Crystal & Space group & Case & Method & Result \\
\hline
Nb$_2$CuSe$_6$ & C2/m & sheet, 2L & r²SCAN+D3(BJ) & average nearest-neighbour interatomic distance 2.485 Å; distance between the outermost atomic planes 10.12 Å; mean layer spacing 6.272 Å \\
BaEu2NiO5 & Immm & (100) surface, 5.7 Å film & DFT (PBEsol) & average nearest-neighbour interatomic distance 2.145 Å; slab thickness d between the centres of the outermost atoms 4.162 Å; smallest interatomic separation 1.862 Å \\
RhZrSc$_4$ & C2/m & (110) surface, 6.3 Å thick layer & r2SCAN meta-GGA & average nearest-neighbour interatomic distance 2.644 Å; slab thickness d between the centres of the outermost atoms 5.562 Å; smallest interatomic separation 2.525 Å \\
BiLaCa$_2$O$_6$ & R$\bar{3}$ & (11$\bar{2}$0) surface, 12.0 Å thick layer & HSE06 hybrid DFT & average nearest-neighbour interatomic distance 2.143 Å; slab thickness d between the centres of the outermost atoms 10.60 Å; smallest interatomic separation 1.987 Å \\
PdPt$_2$Co & R$\bar{3}$m & (11$\bar{2}$0) surface, 4.1 Å thick layer & DFT (PBEsol) & average nearest-neighbour interatomic distance 2.537 Å; slab thickness d between the centres of the outermost atoms 2.693 Å; smallest interatomic separation 2.237 Å \\
Mo$_2$Ti$_3$ & R$\bar{3}$m & (0001) surface, 4.6 Å thick layer & r2SCAN meta-GGA & average nearest-neighbour interatomic distance 2.434 Å; slab thickness d between the centres of the outermost atoms 3.224 Å; smallest interatomic separation 2.367 Å \\
Zn$_4$AgNi & C2/m & (100) surface, 8.6 Å thick layer & r2SCAN meta-GGA & average nearest-neighbour interatomic distance 2.489 Å; slab thickness d between the centres of the outermost atoms 6.846 Å; smallest interatomic separation 2.433 Å \\
AlGaBAs$_3$ & Cm & (010) surface, 3.8 Å thick layer & HSE06 hybrid DFT & average nearest-neighbour interatomic distance 2.140 Å; slab thickness d between the centres of the outermost atoms 2.313 Å; smallest interatomic separation 1.989 Å \\
Ti$_3$CN$_2$ & P4/nmm & (100) surface, 9.0 Å thick layer & r2SCAN meta-GGA & average nearest-neighbour interatomic distance 2.049 Å; slab thickness d between the centres of the outermost atoms 7.629 Å; smallest interatomic separation 1.992 Å \\
ZnMgSe$_2$ & Pna2$_1$ & (100) surface, 10.6 Å thick layer & HSE06 hybrid DFT & average nearest-neighbour interatomic distance 2.445 Å; slab thickness d between the centres of the outermost atoms 8.796 Å; smallest interatomic separation 2.334 Å \\
CdI2-type cobalt(II) bromide & - & sheet, 4L & r²SCAN+rVV10 & average nearest-neighbour interatomic distance 2.578 Å; distance between the outermost atomic planes 21.11 Å; mean layer spacing 6.086 Å \\
YbMgGe & Pnma & (100) surface, 10.8 Å film & r2SCAN meta-GGA & average nearest-neighbour interatomic distance 2.831 Å; slab thickness d between the centres of the outermost atoms 10.21 Å; smallest interatomic separation 2.687 Å \\
CdCN$_2$ (cadmium cyanamide) & R$\bar{3}$m & (10$\bar{1}$0) surface, 5.1 Å thick layer & r2SCAN meta-GGA & average nearest-neighbour interatomic distance 1.449 Å; slab thickness d between the centres of the outermost atoms 4.032 Å; smallest interatomic separation 1.179 Å \\
CuPt$_3$ & R$\bar{3}$m & (11$\bar{2}$0) surface, 8.2 Å thick layer & r2SCAN meta-GGA & average nearest-neighbour interatomic distance 2.591 Å; slab thickness d between the centres of the outermost atoms 6.664 Å; smallest interatomic separation 2.531 Å \\
AlPt$_4$Sc$_2$Si & Amm2 & (010) surface, 3.5 Å thick layer & r2SCAN meta-GGA & average nearest-neighbour interatomic distance 2.485 Å; slab thickness d between the centres of the outermost atoms 3.260 Å; smallest interatomic separation 2.447 Å \\
Au5Ag6Sn & Immm & (001) surface, 18.4 Å film & r2SCAN meta-GGA & average nearest-neighbour interatomic distance 2.873 Å; slab thickness d between the centres of the outermost atoms 16.63 Å; smallest interatomic separation 2.831 Å \\
Mo$_2$Sb$_3$ & C2/m & (100) surface, 11.8 Å thick layer & r2SCAN meta-GGA & average nearest-neighbour interatomic distance 2.731 Å; slab thickness d between the centres of the outermost atoms 10.31 Å; smallest interatomic separation 2.678 Å \\
SnSe$_5$ & C2/m & sheet, layer number N = 1 & HSE06+D3 & average nearest-neighbour interatomic distance 2.648 Å; distance between the outermost atomic planes 3.138 Å; cell parameter a 3.763 Å; b 6.431 Å \\
Ga$_2$Co$_4$Ca$_3$ & C2/m & (010) surface, 6.1 Å thick layer & DFT (PBEsol) & average nearest-neighbour interatomic distance 2.486 Å; slab thickness d between the centres of the outermost atoms 4.827 Å; smallest interatomic separation 2.245 Å \\
Co$_4$LaCaGe$_4$ & P4/mmm & (101) surface, 7.4 Å thick layer & r2SCAN meta-GGA & average nearest-neighbour interatomic distance 2.381 Å; slab thickness d between the centres of the outermost atoms 6.461 Å; smallest interatomic separation 2.174 Å \\
CdO (cadmium oxide) & I4/mcm & (100) surface, 7.6 Å thick layer & HSE06 hybrid DFT & average nearest-neighbour interatomic distance 2.151 Å; slab thickness d between the centres of the outermost atoms 5.277 Å; smallest interatomic separation 2.138 Å \\
Pt3Ga & I4/mcm & (101) surface, 4.5 Å film & r2SCAN meta-GGA & average nearest-neighbour interatomic distance 2.528 Å; slab thickness d between the centres of the outermost atoms 2.329 Å \\
NbWMo3 & I4mm & (100) surface, 9.5 Å film & r2SCAN meta-GGA & average nearest-neighbour interatomic distance 2.603 Å; slab thickness d between the centres of the outermost atoms 8.042 Å; smallest interatomic separation 2.487 Å \\
V2CSn MAX phase & P63/mmc & (11-20) surface, 4.6 Å film & r2SCAN meta-GGA & average nearest-neighbour interatomic distance 2.160 Å; slab thickness d between the centres of the outermost atoms 3.361 Å; smallest interatomic separation 1.917 Å \\